First-principles data

When a (001)-oriented Al2 Cu2 S1 Te3 surface [C2] is calculated with r2SCAN+rVV10, the surface energy is 0.57 J/m².

We ran DFT-r2SCAN on the (40-1) surface of La3Ge2Si2 [C2/m] and found that its surface energy is 0.83 J/m².

When a (001)-oriented surface of SiO₂ (silica) [C2/m] is calculated with DFT-r2SCAN, the surface energy is 0.75 J/m². Experimentally, SiO2 (phase not stated) has a mean surface energy of 0.287 J/m².

When a (110)-oriented Ca3 P1 Sb1 surface [Pm-3m] is calculated with r2SCAN+rVV10 (remark: perhaps lowered by a distortion), the surface energy is 1.29 J/m².

We ran DFT-r2SCAN on a (13-41)-oriented Ge1 N1 Ti6 surface [R-3m] and found that its surface energy is 2.36 J/m².

We ran DFT-r2SCAN on a (112)-oriented surface of NiCrO₄ (nickel chromate) [Cmcm] and found that its surface energy is 0.64 J/m².

When a (102)-oriented Al1 Hf1 Pd1 surface [Amm2] is calculated with DFT-r2SCAN, the surface energy is 1.92 J/m².

We ran r2SCAN+rVV10 on a (001)-oriented O7 P4 Se1 surface [P2₁/c] and found that its surface energy is 0.14 J/m².